## isolated neutral S–Xe diatomic system, ΔE = E_pair − ΣE_atom, lowest electronic state identified
scalar-relativistic Hartree-Fock results
remark: not checked against measurements
E_int at R = 0.25 Å: 9018.4 eV
E_int at R = 0.3 Å: 6017.4 eV
E_int at R = 0.35 Å: 4081.1 eV
E_int at R = 0.4 Å: 2867.8 eV
E_int at R = 0.45 Å: 2090.3 eV
E_int at R = 0.5 Å: 1574.3 eV

## isolated neutral Si–Pb diatomic system, ΔE = E_pair − ΣE_atom, lowest electronic state identified
scalar-relativistic r2SCAN results
remark: not checked against measurements; lacks spin-orbit coupling, which matters here
E_int at R = 1 Å: 138.1 eV
E_int at R = 1.1 Å: 88.51 eV
E_int at R = 1.2 Å: 57.58 eV
E_int at R = 1.3 Å: 37.67 eV
E_int at R = 1.4 Å: 24.50 eV
E_int at R = 1.5 Å: 15.61 eV

## an isolated pair of neutral P and Tc atoms, lowest electronic state found, relative to the separate atoms
scalar-relativistic Hartree-Fock results
remark: not checked against measurements
E_int at R = 0.5 Å: 1209.3 eV
E_int at R = 0.6 Å: 695.0 eV
E_int at R = 0.7 Å: 427.3 eV
E_int at R = 0.8 Å: 271.1 eV
E_int at R = 0.9 Å: 172.6 eV
E_int at R = 1 Å: 109.6 eV

## isolated neutral Na–In diatomic system, ΔE = E_pair − ΣE_atom, lowest electronic state identified
scalar-relativistic CCSD(T) results
remark: not checked against measurements
E_int at R = 1.1 Å: 61.80 eV
E_int at R = 1.2 Å: 39.90 eV
E_int at R = 1.3 Å: 26.34 eV
E_int at R = 1.4 Å: 17.82 eV
E_int at R = 1.5 Å: 12.34 eV
E_int at R = 1.6 Å: 8.709 eV

## isolated neutral Cr–Lu diatomic system, ΔE = E_pair − ΣE_atom, lowest electronic state identified
scalar-relativistic r2SCAN results
remark: not checked against measurements
E_int at R = 2.2 Å: -0.219 eV
E_int at R = 2.4 Å: -0.683 eV

## isolated neutral Zn–Sb diatomic system, ΔE = E_pair − ΣE_atom, lowest electronic state identified
scalar-relativistic CCSD(T) results
remark: not checked against measurements
E_int at R = 1.4 Å: 27.93 eV
E_int at R = 1.5 Å: 18.29 eV
E_int at R = 1.6 Å: 11.97 eV
E_int at R = 1.8 Å: 4.984 eV
E_int at R = 2 Å: 1.952 eV
E_int at R = 2.2 Å: 1.012 eV

## isolated neutral Rb–Mo diatomic system, ΔE = E_pair − ΣE_atom, lowest electronic state identified
scalar-relativistic ωB97M-V results
remark: not checked against measurements
E_int at R = 1.4 Å: 38.78 eV
E_int at R = 1.5 Å: 26.16 eV
E_int at R = 1.6 Å: 17.61 eV
E_int at R = 1.8 Å: 8.093 eV
E_int at R = 2 Å: 4.017 eV
E_int at R = 2.2 Å: 1.895 eV

## isolated neutral He–Xe diatomic system, ΔE = E_pair − ΣE_atom, lowest electronic state identified
scalar-relativistic LDA results
remark: the same calculation in r2SCAN missed its lab check on noble gases' repulsion below 80 eV
E_int at R = 0.35 Å: 657.3 eV
E_int at R = 0.4 Å: 477.2 eV
E_int at R = 0.45 Å: 358.4 eV
E_int at R = 0.5 Å: 275.4 eV
E_int at R = 0.6 Å: 168.8 eV
E_int at R = 0.7 Å: 106.2 eV

## isolated neutral Li–Ne diatomic system, ΔE = E_pair − ΣE_atom, lowest electronic state identified
scalar-relativistic CCSD(T) results
remark: not checked against measurements
E_int at R = 0.05 Å: 6307.8 eV
E_int at R = 0.07 Å: 4059.8 eV
E_int at R = 0.1 Å: 2458.1 eV
E_int at R = 0.125 Å: 1746.5 eV
E_int at R = 0.15 Å: 1291.0 eV
E_int at R = 0.2 Å: 761.2 eV

## isolated neutral Y–Cs diatomic system, ΔE = E_pair − ΣE_atom, lowest electronic state identified
scalar-relativistic MP2 results
remark: not checked against measurements
E_int at R = 3 Å: 0.580 eV
E_int at R = 3.25 Å: 0.385 eV

## isolated neutral Co–Bi diatomic system, ΔE = E_pair − ΣE_atom, lowest electronic state identified
scalar-relativistic Hartree-Fock results
remark: not checked against measurements; lacks spin-orbit coupling, which matters here
E_int at R = 1.6 Å: 18.47 eV
E_int at R = 1.8 Å: 8.771 eV
E_int at R = 2 Å: 4.219 eV
E_int at R = 2.2 Å: 2.122 eV

## an isolated pair of neutral Cs and Pb atoms, lowest electronic state found, relative to the separate atoms
scalar-relativistic MP2 results
remark: not checked against measurements
E_int at R = 1 Å: 398.1 eV
E_int at R = 1.1 Å: 259.7 eV

## an isolated pair of neutral Rb and Hf atoms, lowest electronic state found, relative to the separate atoms
scalar-relativistic r2SCAN results
remark: not checked against measurements; lacks spin-orbit coupling, which matters here
E_int at R = 1.8 Å: 10.06 eV
E_int at R = 2 Å: 4.806 eV
E_int at R = 2.2 Å: 2.287 eV
E_int at R = 2.4 Å: 1.024 eV
E_int at R = 2.6 Å: 0.341 eV
E_int at R = 2.8 Å: -0.042 eV

## isolated neutral Kr–Lu diatomic system, ΔE = E_pair − ΣE_atom, lowest electronic state identified
scalar-relativistic LDA results
remark: not checked against measurements
E_int at R = 2.4 Å: 0.892 eV
E_int at R = 2.6 Å: 0.365 eV
E_int at R = 2.8 Å: 0.114 eV
E_int at R = 3 Å: -0.005 eV
E_int at R = 3.25 Å: -0.070 eV
E_int at R = 3.5 Å: -0.090 eV

## isolated neutral Be–Ru diatomic system, ΔE = E_pair − ΣE_atom, lowest electronic state identified
scalar-relativistic PBE0 results
remark: not checked against measurements
E_int at R = 0.4 Å: 724.8 eV
E_int at R = 0.45 Å: 520.6 eV
E_int at R = 0.5 Å: 382.8 eV
E_int at R = 0.6 Å: 219.1 eV
E_int at R = 0.7 Å: 130.3 eV
E_int at R = 0.8 Å: 77.74 eV

## isolated neutral F–Ta diatomic system, ΔE = E_pair − ΣE_atom, lowest electronic state identified
scalar-relativistic ωB97M-V results
remark: not checked against measurements
E_int at R = 0.5 Å: 952.3 eV
E_int at R = 0.6 Å: 516.9 eV
E_int at R = 0.7 Å: 286.7 eV

## isolated neutral Ge–As diatomic system, ΔE = E_pair − ΣE_atom, lowest electronic state identified
scalar-relativistic ωB97M-V results
remark: not checked against measurements
E_int at R = 0.6 Å: 936.1 eV
E_int at R = 0.7 Å: 544.5 eV
E_int at R = 0.8 Å: 305.9 eV
E_int at R = 0.9 Å: 179.1 eV
E_int at R = 1 Å: 109.2 eV
E_int at R = 1.1 Å: 68.36 eV

## isolated neutral Ca–Fe diatomic system, ΔE = E_pair − ΣE_atom, lowest electronic state identified
scalar-relativistic Hartree-Fock results
remark: not checked against measurements
E_int at R = 1.1 Å: 47.50 eV
E_int at R = 1.2 Å: 32.52 eV
E_int at R = 1.3 Å: 23.03 eV
E_int at R = 1.4 Å: 17.05 eV
E_int at R = 1.5 Å: 12.96 eV
E_int at R = 1.6 Å: 9.886 eV

## isolated neutral Cs–Bi diatomic system, ΔE = E_pair − ΣE_atom, lowest electronic state identified
scalar-relativistic r2SCAN results
remark: not checked against measurements; lacks spin-orbit coupling, which matters here
E_int at R = 1.2 Å: 179.9 eV
E_int at R = 1.3 Å: 124.0 eV
E_int at R = 1.4 Å: 86.75 eV
E_int at R = 1.5 Å: 61.18 eV
E_int at R = 1.6 Å: 43.26 eV
E_int at R = 1.8 Å: 21.50 eV

## isolated neutral Ga–Kr diatomic system, ΔE = E_pair − ΣE_atom, lowest electronic state identified
scalar-relativistic CCSD(T) results
remark: not checked against measurements
E_int at R = 0.8 Å: 329.8 eV
E_int at R = 0.9 Å: 201.7 eV
E_int at R = 1 Å: 129.6 eV
E_int at R = 1.1 Å: 86.20 eV
E_int at R = 1.2 Å: 58.43 eV
E_int at R = 1.3 Å: 40.00 eV

## isolated neutral Al–Pb diatomic system, ΔE = E_pair − ΣE_atom, lowest electronic state identified
scalar-relativistic CCSD(T) results
remark: not checked against measurements
E_int at R = 0.6 Å: 895.7 eV
E_int at R = 0.7 Å: 542.6 eV
E_int at R = 0.8 Å: 341.7 eV
E_int at R = 0.9 Å: 215.3 eV

## isolated neutral Co–Ba diatomic system, ΔE = E_pair − ΣE_atom, lowest electronic state identified
scalar-relativistic Hartree-Fock results
remark: not checked against measurements
E_int at R = 1.3 Å: 41.10 eV
E_int at R = 1.4 Å: 28.10 eV
E_int at R = 1.5 Å: 20.03 eV
E_int at R = 1.6 Å: 14.70 eV
E_int at R = 1.8 Å: 8.681 eV
E_int at R = 2 Å: 5.905 eV

## isolated neutral Ga–Cd diatomic system, ΔE = E_pair − ΣE_atom, lowest electronic state identified
scalar-relativistic Hartree-Fock results
remark: not checked against measurements
E_int at R = 1.3 Å: 44.53 eV
E_int at R = 1.4 Å: 29.24 eV
E_int at R = 1.5 Å: 19.55 eV
E_int at R = 1.6 Å: 13.31 eV
E_int at R = 1.8 Å: 6.540 eV
E_int at R = 2 Å: 3.237 eV

## isolated neutral F–Ca diatomic system, ΔE = E_pair − ΣE_atom, lowest electronic state identified
scalar-relativistic CCSD(T) results
remark: not checked against measurements
E_int at R = 1.5 Å: -1.715 eV
E_int at R = 1.6 Å: -3.494 eV